Simulation summary

- BiCuPdSe3 (P212121, orthorhombic), Cu vacancy (VCu): HSE06 E(0/-1) - E_VBM 0.01 eV, E_CBM - E(0/-1) 0.99 eV
- RbLuO2 (R-3m), Lu on Rb's site, in the growth that favours it most: r2SCAN with HSE06 band edges defect formation energy at the valence band maximum (q = +2) -3.36 eV, defect formation energy at the valence band maximum (q = 0) 5.59 eV
- BaP8 (P-1), C on P's site, site 2i at 0.1 0.73 0.96, in the growth that favours it most: r2SCAN with HSE06 band edges defect formation energy at the valence band maximum (q = +1) 1.73 eV, defect formation energy at the valence band maximum (q = 0) 1.84 eV, defect formation energy at the valence band maximum (q = -1) 2.40 eV
- A-type La2O3, O vacancy (VO): HSE06 E(+2/+1) - E_VBM 3.69 eV, E_CBM - E(+2/+1) 1.62 eV, E(+1/0) - E_VBM 4.14 eV, E_CBM - E(+1/0) 1.16 eV, E(0/-2) - E_VBM 5.06 eV, E_CBM - E(0/-2) 0.25 eV